DFT results

According to DFT-PBEsol, BaHg₂P₂ in #164 has a bulk modulus of 58 GPa.